DFT results

| Compound | Space group | Case | observed | Method | Remark | Result |
|---|---|---|---|---|---|---|
| HgZn3S2Te2 | P3m1 | iodine substituting for tellurium (ITe) (site 1 of 4), 1/12 substitution | - | DFT (LDA) | doubtful | net spin moment of the cell 0.000 μB; largest spin moment on one atom 0.000 μB |
| LaNiZn(10-10) surface | P-62m | 12.3 Å thick film | - | MACE-MPA-0 (machine-learned potential) | - | surface energy 1.04 J/m² |
| GaAl3O6 | R3 | neutral missing gallium atom (VGa), supercell of 40 atoms | - | DFT (PBEsol) | - | net spin moment of the cell 3 μB; largest spin moment on one atom 0.388 μB |
| Ga2Al3As4Sb(11-20) surface | R3m | 8.1 Å thick film | - | DFT (PBEsol) | - | mean distance to the nearest neighbour 2.457 Å; distance between the film's outermost nuclei 7.252 Å; shortest distance between two atoms 2.424 Å |
| Mg4InSb | R-3m | neutral interstitial nitrogen atom (N_i), 24-atom simulation cell, with respect to the elemental phases | - | DFT (r2SCAN) | doubtful: it includes the strain energy of another functional's geometry | defect formation energy -0.31 eV |
| NaLiCO3 | C2/m | - | - | DFT (PBEsol) | - | energy of formation -1.77 eV per atom |
| GeSi4C4Sn | R3m | boron substituting for carbon (BC) (site 3 of 4), x_B = 8.33% | - | GFN1-xTB (tight binding) | - | density of states within about 0.4 eV of the Fermi level 0.052 states/eV per atom |
| monoclinic HfO2(001) surface | - | 5.2 Å thick film | - | RPBE | - | ionization potential 6.77 eV |
| MnFe2Co | P4mm | titanium substituting for manganese (TiMn), x_Ti = 25% | - | DFT (r2SCAN) | doubtful | density of states within about 0.4 eV of the Fermi level 0.644 states/eV per atom; spin polarisation near the Fermi level 5.81 %; net spin moment of the cell 32.54 μB; largest spin moment on one atom 2.827 μB |
| CuIn2O4 | I41/amd | neutral missing indium atom (VIn), 28-atom simulation cell, with respect to the elemental phases | - | DFT (PBEsol) | - | defect formation energy 6.06 eV |
| InGa2AlSb4 | R3m | - | - | DFT (PBEsol) | - | volume 30.2 Å³ per atom |
| Pd3Pt2NiSiGe2 | Pm | - | - | MACE-MPA-0 (machine-learned potential) | - | volume 14.7 Å³ per atom |
| ZnCdTe2 | Pmc21 | - | - | DFT (PBE) | - | calculated band gap 1.13 eV |
| Ga3Al2Sb5 | Cm | - | Al0.4Ga0.6Sb (alloy, F-43m): band gap = 1.16 eV (300 K, cast ingot, p-type 8.6e17 to 2.8e18 cm-3, optical) | DFT (PBEsol) | - | calculated widest gap near the Fermi level 0.317 eV; calculated gap between filled and empty levels 0.317 eV |
| PbF2 | R-3m | Bi substituting for Pb, under -3% of biaxial strain in the (111) plane, 25% Bi | - | DFT (PBEsol) | - | net spin moment of the cell 0.968 μB; largest spin moment on one atom 0.279 μB |
| BiSbSe3(010) surface | Cc | 11.2 Å thick film | - | DFT (PBE) | doubtful: it includes the strain energy of another functional's geometry | surface energy 0.15 J/m² |
| Ga2NAs(110) surface | C2/m | 10.2 Å thick film | - | DFT (PBEsol) | - | mean distance to the nearest neighbour 1.939 Å; distance between the film's outermost nuclei 9.446 Å; shortest distance between two atoms 1.870 Å |
| SiGe | P3m1 | - | - | DFT (PBEsol) | - | lattice constant a 3.931 Å; lattice constant c 19.23 Å |
| NaLiTaNbO6 | C2 | neutral missing oxygen atom (VO) (site 2 of 3), 30-atom simulation cell, with respect to the elemental phases | - | DFT (PBEsol) | - | defect formation energy 5.79 eV |
| RhGe(001) surface | Pnma | 13.0 Å thick film | - | PET-OMat-S (machine-learned potential) | - | surface energy 1.38 J/m² |
| orthorhombic tridymite (SiO2) | C2221 | (110) surface plane, 13.1 Å thick film | SiO2 (amorphous): ionisation energy = 9.4 eV | PBE+D3 | - | ionization potential 6.51 eV |
| MoSi3C4 | P3m1 | - | - | DFT (PBEsol) | doubtful: the average over energy may be far from the value at the Fermi level itself, and can even change the other way | density of states within about 0.4 eV of the Fermi level 0.234 states/eV per atom |
| AuInTe2 | R3m | antimony substituting for tellurium (SbTe) (next to 3 Au and 1 In), 1/14 substitution | - | DFT (PBEsol) | - | substitution energy 0.22 eV |
| Cd4SeTe3 | P3m1 | antimony substituting for tellurium (SbTe) (site 2 of 3), x_Sb = 16.7% | - | WC | doubtful | net spin moment of the cell 0.176 μB; largest spin moment on one atom 0.121 μB |